Computed values

BN (F-43m), O on N's site next to a vacancy of B, charge -1, spin 1/2, about Cs symmetry, nucleus: B with 4 N at 1.51 to 1.59 Å, 1.51 Å from the atom with the most spin by r2SCAN on HSE06 geometries (remark: in a test radical the isotropic part was over 25% off the all-electron value) => isotropic ¹¹B hyperfine coupling a -19.9 MHz, axial ¹¹B hyperfine coupling b (A∥ = a + 2b) 2.27 MHz